Computed values

## the transition state of the gas-phase protolysis NbH3Cp2 + HCOOH → NbH2(HCOO)Cp2 + H2, singlet path
ωB97X-D3(BJ) results
interatomic distance of the nascent H-H bond: 0.78 angstrom
H-H Mayer bond order (forming bond): 0.82

## reactant complex of the gas-phase protolysis MoH2Cp2 + CH3CH(CH3)OH → MoH(CH3CH(CH3)O)Cp2 + H2, in the singlet electronic state
ωB97X-D3(BJ) results
H–H distance (bond formed in the reaction): 1.93 angstrom
H–H Mayer bond order (bond formed in the reaction): 0.04

## gas-phase oxidative addition MoHCp(CO)2 + H2 → MoH3Cp(CO)2
ωB97X-D3(BJ) results
hydrogen–hydrogen distance for the ruptured bond in the reaction product: 1.60 angstrom
bond order (Mayer) of the cleaved hydrogen–hydrogen bond in the reaction product: 0.07
r_Mo–H (new bond, product geometry): 1.69 angstrom
Mayer bond order (MBO) of the newly formed Mo–H bond in the product: 0.74
Hirshfeld partial charge on Mo in the reaction product: 0.31 e